Computed values

Within GGA-PBEsol, CsBr2 [C2/m, No. 12] is found to have an enthalpy of formation of -1.40 eV atom⁻¹.